Simulation summary

Crystal, Case, Method, Calculated minimum direct energy gap [eV]
PbAt2, "two-dimensional structure, two layers, turned 180°, At over a deeper At", HSE12, 2.772
silicon(IV) sulfide (SiS2), "two-dimensional structure, two layers, turned 180°, S over S", r2SCAN+D4, 2.343